When the (100) face of monoclinic FeTlSe2 (C2/m) (5.1 Å thin film) is calculated with PBEsol+DMFT, the max. long-lived d moment (PM state) is 1.171 μ_B, the maximum equal-time d-shell moment is 2.104 μ_B and the m*/m_band is 2.452.
When the (11-20) face of rhombohedral MoZnF6 (R-3) (13.0 Å thin film) is calculated with HSE12s, the ionization potential is 7.87 eV.
We ran r2SCAN on Pt-site Fe (FePt) (next to 8 Nb and 4 Pt) in monoclinic Pt3Nb2 (C2/m) (substituted fraction x = 1/21) and found that its unit-cell edge length a is 4.868 angstrom, its lattice parameter b is 14.29 angstrom, its lattice parameter c is 2.802 angstrom, its average distance from the dopant site to its 12 nearest neighbors is 2.811 angstrom and its relative change in mean atomic volume is -0.665 %.
When the (11-20) face of hexagonal BeNaP (P-6m2) (9.1 Å thin film) is calculated with HSE12s, the electron affinity (EA) is 3.11 eV.
When a neutral Se-site vacancy (VSe) in monoclinic HgTl2Se2 (P21/c) (calculated in a cell of 30 atoms) is calculated with GW (G₀W₀@r2SCAN), the calculated maximum gap around the Fermi energy is 1.453 eV and the calculated energy gap between occupied and unoccupied states is 1.453 eV.
When neutral Se on the Te site (SeTe) in trigonal Cd2MgSe2Te (P3m1) (supercell size: 24 atoms, reference: pure elements) is calculated with PET-OMAD-S (machine-learned potential), the defect formation energy is -0.45 eV.
We ran r2SCAN on the (100) face of tetragonal NiPt4Co3 (I4/mmm) (9.4 Å thin film) and found that its calculated electronic band gap is 0.00 eV.
We ran HSE12s on cubic AlV4Se8 (F-43m) and found that its maximum atom-resolved spin moment is 1.963 μ_B.
We ran HISS on the (010) surface of Na2US3 (C2/m) (5.9 Å film) and found that its maximum atom-resolved spin moment is 1.851 μ_B.
When Ge-site Li (LiGe) in tetragonal Zr3GeO8 (I-42m) (substituted fraction x = 1/4) is calculated with GAM, the net spin magnetic moment per cell is 3 μ_B and the maximum atom-resolved spin moment is 0.409 μ_B.
When the (101) face of tetragonal Sn4In2PdSr2 (I4/mmm) (17.0 Å thin film) is calculated with r2SCAN, the work function Φ is 3.82 eV.
We ran r2SCAN on the (100) face of tetragonal AlPt2MgCa (I-4m2) (12.3 Å thin film) and found that its ⟨dNN⟩ is 2.625 angstrom, its film thickness (nucleus to nucleus) is 10.62 angstrom and its smallest interatomic separation is 2.443 angstrom.